compound & symmetry & system & functional & result \\
\hline
AuAsSe & Pca2_1, orthorhombic & T = 300 K & r2SCAN+rVV10 & κ_lat (a axis) 1.4 W m⁻¹ K⁻¹; κ_lat (b axis) 12 W m⁻¹ K⁻¹; κ_lat (c axis) 10 W m⁻¹ K⁻¹ \\
copper aluminum selenide (CuAl5Se8) & F-43m, cubic & T = 300 K & r2SCAN & lattice thermal conductivity κ_L 5.6 W m⁻¹ K⁻¹; lattice thermal conductivity without isotope scattering 5.7 W m⁻¹ K⁻¹; lattice thermal conductivity of a polycrystal with 100 nm grains 3.1 W m⁻¹ K⁻¹; lattice component of thermal diffusivity 3.1 mm²/s; constant-volume heat capacity 1.82 MJ/(m³ K); heat-capacity-weighted relative anharmonic linewidth (% of phonon frequency) 2.1 \\
Pd2P2O7 & C2/c, monoclinic & T = 600 K & r2SCAN & lattice thermal conductivity κ_L 3.0 W m⁻¹ K⁻¹; lattice thermal conductivity without isotope scattering 3.1 W m⁻¹ K⁻¹; lattice thermal conductivity of a polycrystal with 100 nm grains 2.4 W m⁻¹ K⁻¹; lattice component of thermal diffusivity 1.1 mm²/s; constant-volume heat capacity 2.83 MJ/(m³ K); heat-capacity-weighted relative anharmonic linewidth (% of phonon frequency) 3.3 \\
NZP-type RbTi2(PO4)3 & - & T = 600 K & r2SCAN & κ_lat (a axis) 1.5 W m⁻¹ K⁻¹; κ_lat (b axis) 1.5 W m⁻¹ K⁻¹; κ_lat (c axis) 1.7 W m⁻¹ K⁻¹ \\
La3CuSiSe7 & P63 & at 300 K & r2SCAN+rVV10 & κ_lat (a axis) 1.7 W m⁻¹ K⁻¹; κ_lat (b axis) 1.7 W m⁻¹ K⁻¹; κ_lat (c axis) 2.2 W m⁻¹ K⁻¹ \\
bismuth platinum scandium oxide (BiPtScO6) & P4_2nm, tetragonal & T = 300 K & r2SCAN & κ_lat (a axis) 13 W m⁻¹ K⁻¹; κ_lat (b axis) 13 W m⁻¹ K⁻¹; κ_lat (c axis) 14 W m⁻¹ K⁻¹ \\
α-Hf2O(PO4)2 & - & T = 600 K & r2SCAN & κ_lat (a axis) 2.4 W m⁻¹ K⁻¹; κ_lat (b axis) 4.1 W m⁻¹ K⁻¹; κ_lat (c axis) 1.6 W m⁻¹ K⁻¹ \\
Cu2InGaTe4 & I-4 & at 300 K & r2SCAN+rVV10 & κ_lat (a axis) 8.7 W m⁻¹ K⁻¹; κ_lat (b axis) 8.7 W m⁻¹ K⁻¹; κ_lat (c axis) 8.1 W m⁻¹ K⁻¹ \\